First-principles data

We ran r2SCAN on indium monotelluride-II and found that its formation energy per atom is -0.39 eV per atom. Experimentally, InTe (I4/mcm) has a formation enthalpy of -17.2 kcal/mol (298 K). When TaRhGa (space group P63/mmc) is calculated with r2SCAN+rVV10, the formation energy per atom is -0.57 eV per atom. We ran r2SCAN on Ir2TiAl (space group I4/mmm, #139) and found that its formation energy per atom is -1.01 eV per atom. We ran r2SCAN on β-silver orthovanadate and found that its formation energy per atom is -1.24 eV per atom.